DFT results

[transition-state theory on r²SCAN+rVV10 (no better than guessing on published processes)] bare W(110) versus amorphous Si3N4 with 4.3 NH2 and 4.3 NH per nm², initial uptake of bis(tert-butylimido)bis(dimethylamido)molybdenum after the inhibitor trimethoxy(propyl)silane (100 Pa; a full layer wherever it stays), precursor at 10 Pa (remark: this method missed its lab check on sticking probabilities; first steps on ideal surfaces, not a film's selectivity; one patch of a glass that a learned potential made; the limits are for a further step that takes 1 s or no time; the slab has a lower form; this approach missed its lab check on selectivity): lower limit of log10 r_uptake(W(110)) − log10 r_uptake(Si3N4) at 150 °C = -30.8, upper end of the range of log10(rate on W(110) / rate on Si3N4) for uptake at 150 °C = -24.4